First-principles data

crystal  symmetry  case  method  remark  surface formation energy [J m⁻²]
HgP2  Pna21  (100) surface, 14.7 Å film  HSE06 hybrid DFT  -  0.34
trigonal Sr₂CN₂F₂(112̄0) surface  No. 164  8.0 Å thick film  SevenNet-l3i5+D3(BJ) (machine-learned potential)  -  0.69
rhombohedral PtNi₂Cu₃(0001) surface  No. 166  12.5 Å thick film  DFT (PBEsol)  -  1.67
tetragonal TaCo₄Al₅(110) surface  No. 123  4.0 Å thick film  mBEEF  doubtful: it includes the strain energy of another functional's geometry  2.43
rhombohedral BaMgCu₂(112̄0) surface  No. 166  4.5 Å thick film  DFT (PBEsol)  -  0.71
BeCdZnTe3  P3m1  (11-20) surface, 4.3 Å film  HSE06 hybrid DFT  -  0.17
ilmenite-type ZnTiO₃(101̄1) surface  No. 148  8.4 Å thick film  DFT (PBEsol)  -  1.15
corundum-type In₂S₃(101̄0) surface  -  3.8 Å thick film  sX-LDA  doubtful: it includes the strain energy of another functional's geometry  0.32
monoclinic Ti₅MoC₆(010) surface  No. 12  13.7 Å thick film  WC  doubtful: it includes the strain energy of another functional's geometry  3.77
trigonal CsPbTlBr₆(112̄0) surface  No. 149  7.5 Å thick film  DFT (PBEsol)  -  0.07
C14 Laves phase KAg₂(101̄0) surface  -  5.0 Å thick film  r2SCAN meta-GGA  -  0.33
monoclinic ScVO₄(010) surface  No. 13  10.4 Å thick film  r2SCAN meta-GGA  -  0.30
rhombohedral CdHg₃Se₂Te₂(112̄0) surface  No. 160  4.5 Å thick film  MACE-MPA-0 (machine-learned potential)  -  0.09
tetragonal Fr₂MgF₄(100) surface  No. 139  8.4 Å thick film  HSE06 hybrid DFT  -  0.26
TiVW  P4/nmm  (100) surface, 9.3 Å film  r2SCAN+SOC  doubtful: it includes the strain energy of another functional's geometry  2.63
orthorhombic Y₂CuGe₆(010) surface  No. 38  4.0 Å thick film  DFT (PBEsol)  -  1.03